DFT results

Compound; Symmetry; Method; Formation enthalpy [eV per atom]
ordered Mg₀.₅Cd₀.₅Se₀.₂₅Te₀.₇₅; Amm2; r2SCAN; -0.87
Cu₂ZrS₃; C2/m; PBEsol; -0.93